Calculated properties

single Zr atom adsorbed on Re(0001)
functional: r2SCAN+rVV10
shortest interatomic distance to Re at the equilibrium adsorption site (lowest in energy): 2.60 angstrom
height above the topmost atom of the clean surface at the most stable adsorption site: 2.03 angstrom
Bader charge q in the most favorable site: 1.08 e
Hirshfeld spin moment (absolute value) of the adsorbed atom at its global-minimum adsorption site: 0.00 Bohr magnetons
energy in the hcp hollow less that in the fcc hollow: 0.187 eV